DFT results

Crystal, Space group, System, Theory, λep, Conduction-electron mean free path at 300 K [nm]
orthorhombic TaSi₂, "Cmcm, no. 63", -, DFT-PBEsol, 0.711, 3.622
tetragonal ZrMoN, "P4/nmm, no. 129", -0.5% uniaxial strain along [110], DFT-PBEsol, 0.467, 7.498
orthorhombic TiNbGe, "Ima2, no. 46", -, DFT-r2SCAN, 0.361, 4.541
orthorhombic Pd₃Cd, "Pmm2, no. 25", -, DFT-PBEsol, 0.200, 11.48
orthorhombic Ca₂SiAl, "Cmcm, no. 63", on the lattice of Ca2GaAl, DFT-PBEsol, 0.653, 3.663
orthorhombic Ta₂HfC₃, "Immm, no. 71", on the lattice of Ta2TiC3, DFT-PBEsol, 0.500, 8.010
cubic Y₆Al₂C, "Fm-3m, no. 225", -, DFT-r2SCAN, 0.460, 3.829
cubic MgPt₆Pd, "Fm-3m, no. 225", -, DFT-r2SCAN, 0.405, 8.525
cubic AgCu₄In, "F-43m, no. 216", -, DFT-r2SCAN, 0.346, 12.63
W3Ti, Pmm2, on the lattice of W3Mo, DFT-r2SCAN, 0.582, 2.733
orthorhombic CoNi₂IrAl₄, "Pmmm, no. 47", -, DFT-r2SCAN, 0.239, 13.61
cubic MgYPdAu, "F-43m, no. 216", -, DFT-r2SCAN, 0.781, 4.421